Computed values

1. K6O8Xe [P-1]: r2SCAN calculated Kane energy of the transition across the least direct gap 0.00 eV
2. Br7Cs3S2Ti2 [Cmcm]: r2SCAN calculated Kane energy of the transition across the least direct gap 0.01 eV
3. Lu2S4Zn [P63mc], gap: HSE06, wavelength: 400, thickness: 500: r2SCAN calculated Kane energy of the transition across the least direct gap 0.73 eV
4. In3Ir4Sb3Te6 [R3], gap: HSE06, wavelength: 589, thickness: 500: r2SCAN calculated Kane energy of the transition across the least direct gap 0.59 eV
5. Cr2FO4 [C2/c], gap: HSE06, wavelength: 193, thickness: 500: r2SCAN calculated Kane energy of the transition across the least direct gap 0.00 eV
6. CuSbTeSe [Pnma]: r2SCAN calculated Kane energy of the transition across the least direct gap 0.66 eV
7. CoO4V [Cc]: r2SCAN+U calculated Kane energy of the transition across the least direct gap 0.01 eV, birefringence at 589 nm 0.796, refractive index at 589 nm 3.89
8. Hg2SnSe4 [P212121]: r2SCAN+rVV10 calculated Kane energy of the transition across the least direct gap 2.09 eV, calculated height of the onset of absorption above the band gap 0.24 eV
9. chalcopyrite silver indium selenide, gap: HSE06, wavelength: 1550, thickness: 500: r2SCAN+rVV10 calculated Kane energy of the transition across the least direct gap 2.31 eV
10. FeGaO6Rh2 [Pc]: r2SCAN+U calculated Kane energy of the transition across the least direct gap 0.01 eV, calculated height of the onset of absorption above the band gap 0.17 eV, birefringence at 589 nm 0.592, refractive index at 589 nm 3.66
11. As8Cs8KYZr3 [C2]: r2SCAN calculated Kane energy of the transition across the least direct gap 0.00 eV
12. Ga2Mg3Te4 [I41/amd]: r2SCAN+rVV10 calculated Kane energy of the transition across the least direct gap 0.79 eV
13. titanium pyrophosphate [Pc], gap: HSE06, wavelength: 589, thickness: 500: r2SCAN+rVV10 calculated Kane energy of the transition across the least direct gap 0.00 eV
14. gallium selenide [I4/mcm]: r2SCAN calculated Kane energy of the transition across the least direct gap 0.00 eV
15. AlGa2LiTe3 [P2/c]: r2SCAN+rVV10 calculated Kane energy of the transition across the least direct gap 0.59 eV
16. Ga2Te4Zn3 [Pmm2]: r2SCAN+rVV10 calculated Kane energy of the transition across the least direct gap 0.76 eV
17. BaBi2Li2Na2 [R-3m]: r2SCAN calculated Kane energy of the transition across the least direct gap 3.47 eV
18. S12TaTcW4 [Pmmn]: r2SCAN calculated Kane energy of the transition across the least direct gap 0.00 eV
19. GaLiSSeSi2 [P-3m1]: r2SCAN+rVV10 calculated Kane energy of the transition across the least direct gap 0.00 eV
20. indium monosulfide [R3m]: r2SCAN+rVV10 calculated Kane energy of the transition across the least direct gap 2.75 eV
21. Al2Br4Cl2F4H14Mg2O14Zn5 [P-1]: r2SCAN+rVV10 calculated Kane energy of the transition across the least direct gap 0.00 eV
22. LaO5Tc [Cc]: r2SCAN calculated Kane energy of the transition across the least direct gap 0.00 eV
23. Ba2O6SbZr [R3]: r2SCAN calculated Kane energy of the transition across the least direct gap 1.27 eV
24. CdO4Sc2 [Pnma]: r2SCAN calculated Kane energy of the transition across the least direct gap 0.00 eV
25. AlSbTe4Zn4 [R3m]: r2SCAN calculated Kane energy of the transition across the least direct gap 2.54 eV
26. perovskite strontium hafnium sulfide, gap: G0W0, wavelength: 248, thickness: 500: r2SCAN+rVV10 calculated Kane energy of the transition across the least direct gap 1.38 eV
27. GaHIP [P3m1]: r2SCAN calculated Kane energy of the transition across the least direct gap 0.51 eV
28. BaCu2O4 [Cmmm]: r2SCAN+rVV10 calculated Kane energy of the transition across the least direct gap 0.04 eV
29. MoNbO4 [P21212]: r2SCAN+U calculated Kane energy of the transition across the least direct gap 0.03 eV, calculated height of the onset of absorption above the band gap 0.28 eV, birefringence at 589 nm 0.140, refractive index at 589 nm 2.98
30. NaScTi15O32 [Pmm2], gap: HSE06, wavelength: 589, thickness: 500: r2SCAN calculated Kane energy of the transition across the least direct gap 1.17 eV
31. K8Se4Te2Zn [I-4]: r2SCAN calculated Kane energy of the transition across the least direct gap 0.03 eV
32. LaMgN4NbZn [I-4]: r2SCAN calculated Kane energy of the transition across the least direct gap 0.29 eV